CaEu2I6 (No. 162) by r²SCAN+rVV10 shifted to the HSE06 gap -> index of refraction at 589 nm for light polarized perpendicular to the c-axis 1.93, real part of the refractive index for E ∥ c at 589 nm 1.90
NaCuCd2F8 (Cmmm) by r²SCAN shifted to the HSE06 gap -> real part of the refractive index for E ∥ a at 589 nm 1.68, n (E ∥ b, λ = 589 nm) 1.70, real part of the refractive index for E ∥ c at 589 nm 1.67
Nd3O3(PO4) (No. 12) by r²SCAN shifted to the HSE06 gap -> n (E ∥ b, λ = 589 nm) 1.81, refractive index at 589 nm in a direction 37° from the a axis 1.86, refractive index at 589 nm at 19° to the c axis 1.87
C2H4Ba2F2O6S2 (No. 14) by r²SCAN+rVV10 shifted to the HSE06 gap -> refractive index at 589 nm at 38° to the c axis 1.62, n (E ∥ b, λ = 589 nm) 1.63, refractive index at 589 nm in a direction 22° from the a axis 1.64
FeF4 (P212121) by r²SCAN+U shifted to the HSE06 gap -> real part of the refractive index for E ∥ a at 589 nm 2.00, n (E ∥ b, λ = 589 nm) 1.99, real part of the refractive index for E ∥ c at 589 nm 1.96
BiCu2GaSe4 (No. 121) by r²SCAN+rVV10 shifted to the HSE06 gap -> index of refraction at 589 nm for light polarized perpendicular to the c-axis 3.97, real part of the refractive index for E ∥ c at 589 nm 3.51
CsK2TiBr6 (No. 1) by r²SCAN+U+rVV10 shifted to the HSE06 gap -> refractive index at 589 nm in a direction 65° from the a axis 1.75, refractive index at 589 nm at 22° to the c axis 1.76, refractive index at 589 nm in a direction 30° from the a axis 1.77
CeMg2H7 (No. 92) by r²SCAN shifted to the HSE06 gap -> index of refraction at 589 nm for light polarized perpendicular to the c-axis 2.15, real part of the refractive index for E ∥ c at 589 nm 2.18
La4Al2O9 (No. 14) by r²SCAN shifted to the HSE06 gap -> refractive index at 589 nm at 5° to the c axis 1.88, n (E ∥ b, λ = 589 nm) 1.89, refractive index (589 nm, nearly ⊥ bc plane) 1.90
C17H12O5 (No. 4) by r²SCAN+rVV10 shifted to the HSE06 gap -> refractive index at 589 nm in a direction 48° from the a axis 1.65, n (E ∥ b, λ = 589 nm) 2.10, refractive index at 589 nm at 30° to the c axis 2.16
Ca2LaTaO6 (No. 12) by r²SCAN shifted to the HSE06 gap -> n (E ∥ b, λ = 589 nm) 2.00, refractive index at 589 nm in a direction 13° from the a axis 2.00, refractive index at 589 nm at 46° to the c axis 2.04
AgBiSCl2 (Cmcm) by r²SCAN shifted to the HSE06 gap -> real part of the refractive index for E ∥ a at 589 nm 2.76, n (E ∥ b, λ = 589 nm) 2.63, real part of the refractive index for E ∥ c at 589 nm 2.62
C28H16Cu2FeN12 (No. 2) by r²SCAN+rVV10 shifted to the HSE06 gap -> index of refraction at 589 nm along a principal axis tilted 24° from b 1.76, refractive index at 589 nm in a direction 10° from the a axis 2.00, refractive index at 589 nm at 37° to the c axis 2.17
K2SrOsO5 (No. 71) by r²SCAN shifted to the HSE06 gap -> real part of the refractive index for E ∥ a at 589 nm 3.81, n (E ∥ b, λ = 589 nm) 2.50, real part of the refractive index for E ∥ c at 589 nm 2.20
Er3B5O12 (No. 53) by r²SCAN shifted to the HSE06 gap -> real part of the refractive index for E ∥ a at 589 nm 1.82, n (E ∥ b, λ = 589 nm) 1.82, real part of the refractive index for E ∥ c at 589 nm 1.78
Ba2NdUO6 (C2/m) by r²SCAN+U shifted to the HSE06 gap -> n (E ∥ b, λ = 589 nm) 2.01, refractive index (589 nm, nearly ⊥ bc plane) 2.02, refractive index at 589 nm at 4° to the c axis 2.04
RbAgI2 (No. 63) by r²SCAN+rVV10 shifted to the HSE06 gap -> real part of the refractive index for E ∥ a at 589 nm 2.05, n (E ∥ b, λ = 589 nm) 2.04, real part of the refractive index for E ∥ c at 589 nm 2.02
Rb2CdPb (Cmcm) by r²SCAN shifted to the HSE06 gap with spin–orbit coupling -> real part of the refractive index for E ∥ a at 589 nm 2.18, n (E ∥ b, λ = 589 nm) 3.65, real part of the refractive index for E ∥ c at 589 nm 3.31
RbInNpCl6 (No. 102) by r²SCAN+rVV10 shifted to the HSE06 gap -> index of refraction at 589 nm for light polarized perpendicular to the c-axis 1.91, real part of the refractive index for E ∥ c at 589 nm 1.96
Rb2Zn2Te2S (No. 12) by r²SCAN+rVV10 shifted to the HSE06 gap -> n (λ = 589 nm, E nearly ⊥ ab) 2.40, refractive index at 589 nm in a direction 9° from the a axis 2.43, n (E ∥ b, λ = 589 nm) 2.59
Rb2Th2S5 (No. 64) by r²SCAN+rVV10 shifted to the HSE06 gap -> real part of the refractive index for E ∥ a at 589 nm 2.32, n (E ∥ b, λ = 589 nm) 2.62, real part of the refractive index for E ∥ c at 589 nm 2.62
C8H12O2 (No. 14) by r²SCAN+rVV10 shifted to the HSE06 gap -> refractive index at 589 nm in a direction 11° from the a axis 1.62, refractive index at 589 nm at 31° to the c axis 1.65, n (E ∥ b, λ = 589 nm) 1.65
CsFeInCl6 (No. 5) by r²SCAN+U+rVV10 shifted to the HSE06 gap -> refractive index at 589 nm at 16° to the c axis 1.72, n (E ∥ b, λ = 589 nm) 1.73, refractive index at 589 nm in a direction 17° from the a axis 1.74
RbSmHgTe3 (No. 63) by r²SCAN+rVV10 shifted to the HSE06 gap -> real part of the refractive index for E ∥ a at 589 nm 3.29, n (E ∥ b, λ = 589 nm) 2.97, real part of the refractive index for E ∥ c at 589 nm 3.30
KYTe2 (No. 166) by r²SCAN shifted to the HSE06 gap with spin–orbit coupling -> index of refraction at 589 nm for light polarized perpendicular to the c-axis 2.82, real part of the refractive index for E ∥ c at 589 nm 2.53
LiAc(CN2)2 (No. 11) by r²SCAN shifted to the HSE06 gap -> n (E ∥ b, λ = 589 nm) 1.78, refractive index at 589 nm in a direction 29° from the a axis 2.03, refractive index at 589 nm at 40° to the c axis 2.22
LiAc3Cr2O9 (No. 5) by r²SCAN+U shifted to the HSE06 gap -> refractive index at 589 nm at 42° to the c axis 2.31, n (E ∥ b, λ = 589 nm) 2.31, refractive index at 589 nm in a direction 43° from the a axis 2.57
LaCrRuO6 (No. 2) by r²SCAN+U shifted to the HSE06 gap -> refractive index at 589 nm at 25° to the c axis 2.39, index of refraction at 589 nm along a principal axis tilted 55° from b 2.90, refractive index at 589 nm in a direction 23° from the a axis 3.15
TlCu2AsBr6 (No. 148) by r²SCAN+rVV10 shifted to the HSE06 gap -> index of refraction at 589 nm for light polarized perpendicular to the c-axis 2.80, real part of the refractive index for E ∥ c at 589 nm 2.45
tetradymite (Bi2Te2S) (No. 166) by r²SCAN+rVV10 shifted to the HSE06 gap -> index of refraction at 589 nm for light polarized perpendicular to the c-axis 6.29, real part of the refractive index for E ∥ c at 589 nm 5.28
BaMo2O4(PO4)2 (No. 14) by r²SCAN shifted to the HSE06 gap -> refractive index at 589 nm in a direction 4° from the a axis 1.89, n (E ∥ b, λ = 589 nm) 1.95, n (λ = 589 nm, E nearly ⊥ ab) 2.04
C18H18N4O8S2Zn (No. 2) by r²SCAN+rVV10 shifted to the HSE06 gap -> index of refraction at 589 nm along a principal axis tilted 7° from b 1.58, refractive index (589 nm, nearly ⊥ bc plane) 2.03, refractive index at 589 nm at 16° to the c axis 2.21